DFT results

RbNa5Be8O11 (P-1), at 300 K by r2SCAN meta-GGA -> median speed (heat carriers along the worst direction) 1.9 km/s, median lifetime (heat carriers along the worst direction) 2.7 ps
Mg2OSe (Pmmn), at 600 K by r2SCAN meta-GGA -> median speed (heat carriers along the best direction) 3.1 km/s, median lifetime (heat carriers along the best direction) 1.4 ps
orthorhombic Se5V (Cmcm, no. 63), temperature: 300 K by r2SCAN+rVV10 -> median speed (heat carriers along the worst direction) 1.5 km/s, median lifetime (heat carriers along the worst direction) 39 ps
tetragonal CaO9V4 (P4/n, no. 85), temperature: 600 K by r2SCAN+U -> median speed (heat carriers along the best direction) 2.6 km/s, median lifetime (heat carriers along the best direction) 4.8 ps
tetragonal plumbic oxide (I41/amd, no. 141), temperature: 300 K by r2SCAN meta-GGA -> median speed (heat carriers along the best direction) 1.7 km/s, median lifetime (heat carriers along the best direction) 5.2 ps
hexagonal As4BrKO6 (P6/mmm, no. 191), temperature: 300 K by r2SCAN+rVV10 -> median speed (heat carriers along the worst direction) 1.6 km/s, median lifetime (heat carriers along the worst direction) 4.9 ps
monoclinic As2BFeO6 (C2/c, no. 15), temperature: 300 K by r2SCAN+U+rVV10 -> median speed (heat carriers along the worst direction) 1.2 km/s, median lifetime (heat carriers along the worst direction) 9.2 ps
trigonal Ca2MnNiO6 (P312, no. 149), temperature: 600 K by r2SCAN+U -> median speed (heat carriers along the worst direction) 2.6 km/s, median lifetime (heat carriers along the worst direction) 3.8 ps